Calculated properties

At the r2SCAN+rVV10 level, AsTe3 in C2 (no spin) shows a formation energy of 0.04 eV per atom.
At the BEEF-vdW level, YScNi in P-62m shows a formation energy of -0.34 eV per atom.
At the r2SCAN+rVV10 level, intermetallic OsGa2 in Fddd shows a formation energy of -0.21 eV per atom.
At the r2SCAN+rVV10 level, potassium rhodium arsenide (KRh2As2) in I4/mmm shows a formation energy of -0.69 eV per atom.
According to r2SCAN, thorium oxide telluride in P4/nmm has a formation energy of -2.90 eV per atom.
According to r2SCAN, TaO5As in P4/n has a formation energy of -2.21 eV per atom.
According to r2SCAN, barium yttrium platinum oxide (BaY2PtO5) in P4/mbm has a formation energy of -2.96 eV per atom.
At the r2SCAN level, intermetallic Ba2PdAu in Amm2 shows a formation energy of -0.70 eV per atom.
According to optB86b-vdW, promethium tin iodide (Pm2SnI2) in R-3m has a formation energy of -1.16 eV per atom.
At the r2SCAN level, intermetallic MgCu3 in Pmmn shows a formation energy of -0.04 eV per atom.
According to r2SCAN, intermetallic Ti6Nb4Al3Sn3 in P-62m has a formation energy of -0.28 eV per atom.
At the r2SCAN level, CaSiN2 in Pna21 shows a formation energy of -1.43 eV per atom.
At the r2SCAN level, barium hafnium titanium oxide (Ba2HfTiO6) in Fm-3m shows a formation energy of -3.53 eV per atom.
At the r2SCAN level, magnesium niobium nitride (Mg2NbN3) in Immm shows a formation energy of -1.20 eV per atom.
At the r2SCAN+rVV10 level, RbKI2 in Fm-3m shows a formation energy of -1.68 eV per atom.
At the r2SCAN level, zinc indium selenide in Pmm2 shows a formation energy of -0.71 eV per atom.